| Compound | Space group | Case | Theory | Remark | Substitutional energy [eV] |
|---|---|---|---|---|---|
| rock-salt InAs | Fm-3m | Te substituting for As, 1 in 16 | PET-OMat-S (machine-learned potential) | - | -0.34 |
| In4AlAsSb4 | P1 | Cd substituting for In (site 2 of 4), 1 in 12 | optB88-vdW | doubtful: it includes the strain energy of another functional's geometry | 0.44 |
| Nb2Mo2S7Se | P3m1, #156 | Cl on the S site (Cl_S) (site 1 of 7), 1 out of 21 | PET-OMAD-S (machine-learned potential) | doubtful: it includes the strain energy of another functional's geometry | -0.78 |
| alpha-MoB2 | - | N on the B site (N_B), 1 out of 16 | DFT (LDA) | doubtful: it includes the strain energy of another functional's geometry | 1.67 |
| Ta3NbW8 | P3m1, #156 | Mn on the Ta site (Mn_Ta) (next to 3 Nb and 5 W), 1 out of 12 | MACE-MPA-0 (machine-learned potential) | - | 0.47 |
| VRuRhZn | F-43m, #216 | Mo on the vanadium site (Mo_V), 1 out of 8 | r2SCAN+D3(BJ)-ATM | - | 1.41 |
| WAs2 | C2/m, #12 | Au on the W site (Au_W), 1 out of 12 | rev-vdW-DF2 | doubtful: it includes the strain energy of another functional's geometry | 1.46 |
| PbSe2 | I4/mcm, #140 | Na on the Pb site (Na_Pb), 1 out of 8 | DFT (LDA) | doubtful: it includes the strain energy of another functional's geometry | -0.94 |
| CaCuSb | P6_3/mmc, #194 | Te on the Sb site (Te_Sb), 1 out of 8 | DFT-PBEsol | - | 0.07 |
| Ta3B2 | P4/mbm, #127 | Cl on the B site (Cl_B), 1 out of 12 | r2SCAN+SOC | doubtful: it includes the strain energy of another functional's geometry | 3.97 |
| Ca3Zn2Ga9 | C2/m, #12 | Hg on the Ga site (Hg_Ga) (12-fold site), 1 out of 18 | DFT-r2SCAN | - | 0.04 |
| Pt2Si | P31m, #157 | Mg on the Si site (Mg_Si) (site 1 of 2), 1 out of 9 | DFT-HSE06 | - | 1.24 |
| Sr2Au | I4/mcm, #140 | Zn on the Au site (Zn_Au), 1 out of 8 | DFT (LDA) | doubtful: it includes the strain energy of another functional's geometry | 1.53 |
| Zr4NiGe | I422, #97 | As on the Ge site (As_Ge), 1 out of 4 | DFT-r2SCAN | - | -0.98 |
| Fe3Al2Si3 | P-1, #2 | Tl on the Al site (Tl_Al) (15-fold site), 1 out of 8 | DFT-r2SCAN | - | 2.92 |
| Ti6Ga2C | P4/mmm, #123 | Ta on the Ti site (Ta_Ti) (12-fold site), 1 out of 24 | PET-MAD-S 1.6 (machine-learned potential) | - | 0.31 |
| YSc2Pd4Zn | R-3m, #166 | La on the Y site (La_Y), 1 out of 4 | r2SCAN+SOC | - | 0.42 |
| NiZnAs | F-43m, #216 | Al on the Zn site (Al_Zn), 1 out of 8 | r2SCAN+rVV10 | - | -0.79 |
| stannite Cu2CdGeSe4 | - | Na on the Cd site (Na_Cd), 1 out of 4 | optB88-vdW | doubtful: it includes the strain energy of another functional's geometry | -0.48 |
| KSrRhH6 | F-43m, #216 | Ru on the Rh site (Ru_Rh), 1 out of 8 | r2SCAN+D3(BJ)-ATM | doubtful: the run may have ended in a false, metastable or unconverged electronic or spin state | 2.24 |
| ScZn2Ga2 | I4/mmm | Si substituting for Ga, 1 in 10 | PET-OMAD-S (machine-learned potential) | - | 0.10 |
| Ba2BiTaO6 | R-3 | Lu substituting for Ta, 1 in 4 | PET-OMat-S (machine-learned potential) | - | 1.97 |
| In4BiTe2 | I4_1/amd, #141 | Cl on the Te site (Cl_Te), 1 out of 8 | DFT (LDA) | - | -0.95 |
| CdI2-type SiS2 | - | Cu on the Si site (Cu_Si), 1 out of 9 | r2SCAN+D3(BJ) | - | 2.47 |